Simulation summary

compound	symmetry	case	method	QTAIM charge of the Ni atom with the defect in the 0 charge state [e]	QTAIM charge of the Ni atom with the defect in the -1 charge state [e]	QTAIM charge of the Ni atom with the defect in the -2 charge state [e]
GaAl3P4	P-43m	Ni on Ga's site, an ordered alloy	r2SCAN meta-GGA	0.48	0.47	0.28